the gas-phase reaction TaF2(OH)3 → TaF(OH)3 + F was studied in a collision-limit estimate on ωB97M(2)//PBE0-D3(BJ) (remark: not checked against measurements), where its log10 of an upper bound on the high-pressure rate constant in s⁻¹ (200 °C) equals -46.7, its log10 of an upper bound on the high-pressure rate constant in s⁻¹ (300 °C) equals -35.3 and its log10 of an upper bound on the high-pressure rate constant in s⁻¹ (400 °C) equals -27.3.
H$_{2}$O + SiH(OH)(AsH$_{2}$)(SiH$_{3}$) → Si(OH)$_{2}$(AsH$_{2}$)(SiH$_{3}$) + H$_{2}$ (in water) (in pure water, 1 M undissociated molecules, continuum solvation only) was studied in ωB97M-V/SMD//B3LYP-D4 (remark: checked against only a few measurements), where its Gibbs energy of reaction at 25 °C equals -78.6 kJ/mol and its electronic energy of reaction equals -66.0 kJ/mol.
Within r²SCAN, a Ga atom (bonded to 5 O; 3.33 Å from the defect) at an O vacancy (charge +2; the missing O was bonded to 1 Ga and 2 Zn; nearest metals Ga at 2.3 Å, Zn at 2.9 Å, Ga at 2.9 Å, Zn at 2.9 Å and Ga at 3.3 Å) in a-GaZnO (Ga:Zn = 5:1) (remark: such values missed their lab check; a learned potential made the glass) is found to have a quadrupole coupling C_Q of ⁷¹Ga of 14.6 MHz and a field-gradient asymmetry η of 0.52.
Within LC-ωPBE-D3(BJ)/SMD//B3LYP-D4, Ge–Si bond oxidation in GeH(OH)$_{2}$-SiH$_{3}$ (SiGe cluster model) by aqueous H$_{2}$O$_{2}$ (stepwise oxidation mechanism, 3 additional explicit waters, etchant concentration 1 mol/L) (remark: this method missed its lab check; the change with temperature is unreliable; ωB97M-V's barriers for Ge and SiGe are far above those from measured etch rates) is found to have a log10 of the Eyring rate per bond in s⁻¹ (80 °C, 1 mol/L of etchant) of -6.1.
A (40$\bar{4}$3)-oriented surface of elemental ruthenium (space group P6$_{3}$/mmc, hexagonal) (non-reconstructed, misoriented from (10$\bar{1}$1), terraces capped by a narrowly spaced plane pair, energetically preferred edge termination at the PBEsol level, its lowest-coordination site being Ru with 8 nearest neighbors) was studied in LDA on rescaled PBEsol geometries (remark: not checked against measurements), where its work function equals 5.25 eV. In experiments on Ru (hcp, P63/mmc), the work function is 4.71 eV (298 K).
MoF6 adsorbed on a full inhibitor layer of acetylacetone (enol) (bound by Hacac → C5H7O2* + ½ H2; 3.4 per nm²), less one molecule per cell, on clean (100)-oriented TiN surface (1.78 nm² slab cell, gas phase at 10 Pa) was studied in transition-state theory on rev-vdW-DF2//r2SCAN+rVV10 (remark: not checked against measurements; with estimated vibrations), where its log10 of the equilibrium fractional coverage by the intact molecule, ignoring reactions (400 °C) equals 0.0.
Within rev-vdW-DF2, the reaction chd* → cyclo[CH2CHCHCHCHCH]* + H* on Mo(111) (chd: 1,3-cyclohexadiene) (remark: this method missed its lab check) is found to have an activation barrier from the adsorbed reactant of 0.27 eV and an energy of the transition state relative to the gas-phase reactant of -2.21 eV.
the reaction Rh(cod)(Cp)* → Rh(cyclo[CH2CH2CHCHCH2CHCHCH])(Cp)* + H* on Rh(111) (cod: 1,5-cyclooctadiene) was studied in RPBE//rev-vdW-DF2 (remark: the reactant is unbound in this method, so this means little), where its activation barrier from the adsorbed reactant equals 0.90 eV.
orthorhombic antipolar ZrO$_{2}$ (space group No. 61, Pbca) containing scandium on 12.5% and niobium on 12.5% of its cation sites (stress-free, Zr$_{24}$Sc$_{4}$Nb$_{4}$O$_{64}$ SQS supercell, one configuration) was studied in HSE06 on r2SCAN+rVV10 geometries (remark: not checked against measurements), where its calculated band gap (counting any defect levels) equals 4.54 eV.
Within rev-vdW-DF2, a layer of CH$_{3}$O adsorbed on the silicon-terminated (210) face of HfSi (indexed with b < c < a) (slab cell with a surface area of 1.07 nm²) (remark: the surface itself rearranges; at best metastable in rev-vdW-DF2) is found to have a work function (10.3 per nm²) of 2.75 eV and a mean Bader charge per adsorbate (10.3 per nm²) of -0.69 e.
Within r2SCAN+rVV10 with HSE06 band edges, the Co interstitial in 2H-tungsten(IV) sulfide (space group P6$_{3}$/mmc, hexagonal) (remark: a lower state may be missing; less sure for a partly filled d or f shell) is found to have a transition level above valence band (+1/0) of 0.60 eV, a transition level below conduction band (+1/0) of 0.98 eV, a transition level above valence band (0/-1) of 0.89 eV and a transition level below conduction band (0/-1) of 0.69 eV.
Within ωB97M-V//ωB97X-D3(BJ), gaseous NbF3 (name: niobium trifluoride) (remark: a ground state's spin is unsure) is found to have a ground-state spin multiplicity of 3.
Within PBEsol ΔSCF on r2SCAN+rVV10 geometries, an F atom (in CF2; bonded to C; one of 2 alike) of reacted CF2 (inserted into a surface Si-Si bond) on Cl/Si(100)-(2×1) (1 ML, one Cl per dimer atom) (surface concentration Γ = 0.85 nm⁻²) (remark: other products may be lower) is found to have a core-level F 1s binding energy (from the vacuum level of the adsorbate-free surface, calibrated to one measured line) of 691.41 eV.
the gas-phase reaction BiH2(nPr) → BiH2 + nPr was studied in CCSD(T)//PBE0-D3(BJ) (remark: not checked against measurements), where its bond dissociation enthalpy at 298 K equals 198.0 kJ/mol.
the Pt(PF$_{3}$)$_{3}$* → Pt(PF$_{3}$)$_{2}$* + PF$_{3}$* reaction on silicon-terminated PtSi(011) (axes b < a < c) was studied in rev-vdW-DF2 (remark: this method missed its lab check), where its activation barrier from the adsorbed reactant equals 0.36 eV.
Nb at the Mo(110)/TiN(001) coincidence interface (1 solute per 0.84 nm², 12:10 surface unit cell match, twist angle 26.2°, TiN strain -1.9% and -4.1%) was studied in GGA-PBEsol (remark: the same calculation in r2SCAN missed its lab check; an idealized interface, with no sites tried inside the TiN; the fracture surfaces are metastable), where its Rice-Wang change in the work of separation per solute atom (negative if embrittling) (solute on the TiN fracture surface) equals 4.82 eV.
the gas-phase reaction AlH2(hfac) → AlH(hfac) + H (hfac: hexafluoroacetylacetonate) was studied in optB88-vdW//PBE0-D3(BJ) (remark: not checked against measurements), where its reaction enthalpy at 298 K equals 273.3 kJ/mol.
Within HSE06-D3(BJ)//r2SCAN+rVV10, the reaction In(CH3)2* → InCH3* + CH3(g) (desorption of a radical) at a surface As atom at the trench's edge on otherwise clean GaAs(001)-β2(2×4) (2.55 nm² cell) (remark: not checked against measurements; the surface rearranged as it relaxed) is found to have a desorption energy of 2.71 eV.
HCl on bare h-La$_{2}$O$_{3}$(0001) (0.83 intact molecules per nm²) was studied in r2SCAN+rVV10 (remark: at best metastable, as a reacted form is lower in r2SCAN+rVV10), where its deformation energy of the surface equals 0.01 eV, its deformation energy of the adsorbate equals 0.00 eV, its interaction energy of the deformed adsorbate and surface equals -0.28 eV, its nonlocal dispersion term of the adsorption energy equals -0.11 eV, its zero-point energy change on adsorption equals 0.04 eV and its highest harmonic wavenumber of the adsorbate equals 2926 cm-1.
Within ωB97M-V//ωB97X-D3(BJ), gaseous ZnMe(NCO) (name: (isocyanato)(methyl)zinc) is found to have a change in the cation's energy on relaxing from the neutral's geometry of -0.19 eV.
gaseous AlH(NMe2)2⁺ (doublet, cation of: bis(dimethylamido)hydridoaluminium) was studied in ωB97X-D3(BJ), where its Hirshfeld charge on the Al atom equals 0.64 e, its Hirshfeld charge on the lone H on the central Al equals -0.11 e, its least positive Hirshfeld charge on one dimethylamido ligand equals -0.02 e, its most positive Hirshfeld charge on one dimethylamido ligand equals 0.49 e, its Hirshfeld spin population on the Al atom equals 0.03 and its Hirshfeld spin population on the lone H on the central Al equals 0.00.
Within transition-state theory on ωB97M-V//r2SCAN+rVV10, MoO2Cl2 adsorbed on a full inhibitor layer of benzotriazole (bound by benzotriazole + OH* → C6H4N3* + H2O; 2.1 per nm²) on amorphous SiO2 with 4.1 OH per nm² (1.45 nm² cell, gas at 10 Pa) (remark: not checked against measurements; one patch of a glass that a learned potential made; the slab has a lower form; with estimated vibrations) is found to have a log10 of the equilibrium fractional coverage by the intact molecule, ignoring reactions (400 °C) of -5.3.
Within optB88-vdW//r2SCAN+rVV10, the reaction HfCl4 → HfCl3* + Cl* at a full inhibitor layer of butylphosphonic acid (bound by BuPO3H2 → PC4H10O3* + ½ H2; 5.4 per nm²) on bare W(110) surface (in-plane cell area 1.48 nm²) (remark: not checked against measurements; includes a rearrangement of the surface; the inhibitors move aside, over an unknown barrier) is found to have a reaction energy (from the separated reactants to the adsorbed products) of -0.27 eV.
N interstitial in a stack of monoclinic HfO$_{2}$(010) between two TiN(001) electrodes (at interface 1, 2.1 Å away from the last atomic plane of the electrode, 9.4×10¹³ cm⁻²) was studied in r²SCAN (remark: one site in one model; the defect moves or rebonds away from this site), where its number of Bader electrons that the electrode gains from the defect equals -1.39, its length of the N atom's shortest bond, to Ti equals 2.09 Å and its Bader charge of the N atom equals -1.81 e.
An N atom (bonded to 2 H and C, and to Zn of the surface; donating an H bond to O) of intact adsorbed aniline on pristine am-InGaZnO$_{4}$ surface (surface concentration Γ = 0.86 nm⁻²) was studied in r2SCAN ΔSCF on r2SCAN+rVV10 geometries (remark: not checked against measurements; one small patch, and a learned potential made the glass), where its core-level N 1s binding-energy shift (relative to N bonded to 2 H and C in gaseous aniline) equals 1.15 eV, its initial-state part of the N 1s shift (relative to N bonded to 2 H and C in gaseous aniline) equals 2.55 eV and its final-state (screening) part of the N 1s shift (relative to N bonded to 2 H and C in gaseous aniline) equals -1.40 eV.
Within r2SCAN+rVV10//rev-vdW-DF2, the ligand-loss step on Al/Rh-terminated RhAl(110) (Rh(CH$_{3}$C(CH$_{2}$)CH$_{3}$)F$_{5}$* → RhF$_{5}$* + CH$_{3}$C(CH$_{2}$)CH$_{3}$*) (remark: this method puts whole depositions too far uphill) is found to have a reaction energy (each species adsorbed separately) of -1.06 eV.
Within r2SCAN+rVV10, Pca2₁ Hf$_{0.5}$Zr$_{0.5}$O$_{2}$ with 18.8% Tm on cation sites, compensated by vacancies on 4.69% of O sites (unstressed, one Hf$_{13}$Zr$_{13}$Tm$_{6}$O$_{61}$ special quasi-random structure, single-domain, long axis labelled 1, positive 3 along the polarization relative to the fluorite parent phase) (remark: not checked against measurements; the polar phase is strongly distorted) is found to have a piezoelectric constant e33 of -0.49 C/m², a piezoelectric constant e31 of 0.18 C/m², a piezoelectric constant e32 of -0.69 C/m², a piezoelectric constant e15 of 0.23 C/m² and a piezoelectric constant e24 of 0.77 C/m².
wz-GaN:Zn,Ta with 8.33% Zn and 4.17% Ta as percentages of all cation sites (stress-free, Ga$_{42}$Zn$_{4}$Ta$_{2}$N$_{48}$ SQS supercell, one configuration) was studied in r2SCAN+rVV10 (remark: not checked against measurements), where its longitudinal sound speed along c at open circuit equals 7.70 km/s.
trimethyl(pyrrolidino)silane adsorbed on bare RuO2(110) (0.85 intact molecules per nm²) was studied in vdW-DF2 (remark: the same calculation in r2SCAN+rVV10 missed its lab check; at best metastable, as a reacted form is lower in r2SCAN+rVV10), where its adsorption energy (negative if bound) equals -1.35 eV.
Within PBEsol ΔSCF on r2SCAN+rVV10 geometries, an N atom (in C6H18HfN3; bonded to 2 C and Hf) of the adsorbed product of the step Hf(NMe2)4 → Hf(NMe2)3* + NMe2* on bare monoclinic-phase ZrO$_{2}$ ($\bar{1}$11) substrate (surface concentration Γ = 0.75 nm⁻²) (remark: its lab check passed, but had no case like this; the product may have lower forms) is found to have a core-level N 1s binding energy (from the vacuum level of the adsorbate-free surface, calibrated to one measured line) of 402.96 eV.
a 4-layer stack of H-MoTe2 in AbA BcB CaC AbA stacking (stacking notation starts at the bottom, capitals mark anions) was studied in optB86b-vdW (remark: not checked against measurements), where its valence band maximum relative to the vacuum above equals -5.029 eV and its conduction band minimum relative to the vacuum above equals -4.192 eV.
Within HSE06 on r2SCAN geometries, an O atom (bonded to 3 Ga; 3.00 Å from the defect) at interstitial H (charge +1; as a hydroxyl; nearest metals Ga at 2.3 Å, Ga at 2.3 Å, Ga at 2.5 Å, Ga at 2.9 Å and In at 3.2 Å) in a-InGaO (In:Ga = 1:1) (remark: such values missed their lab check; a learned potential made the glass) is found to have a quadrupole coupling C_Q of ¹⁷O of 5.26 MHz.